First-principles data

r2SCAN+rVV10 run on hydrogen-terminated silicon (100)-(2×1) with one hydrogen atom at each end of every dimer, gain peak (mostly the symmetric C-H stretch of CH3 bonded to O) in the infrared difference spectrum (after less before, reacting groups only, field normal to the surface, 20 cm-1 line width) of the step Si-H* + Hf(MeCp)2Me(OMe) → Si-Hf(MeCp)2(OMe)* + CH4, 1.2 nm² supercell (remark: not checked against measurements; the product may have lower forms) finished: gain in integrated IR intensity per cell, taken as that of one line of matching height = 11 km/mol
r2SCAN+rVV10 run on pristine Ru(0001) slab, gain peak (mostly the C-H stretch of CH3 bonded to N; the highest in wavenumber of 3 such) in the infrared difference spectrum (after less before, reacting groups only, field normal to the surface, 20 cm-1 line width) of the step SiMe3* → SiMe2* + Me* (earlier: SiMe3(NMe2) dissociates at its bond to NMe2), 1.0 nm² supercell (remark: not checked against measurements; the product may have lower forms) finished: gain in integrated IR intensity per cell, taken as that of one line of matching height = 2.0 km/mol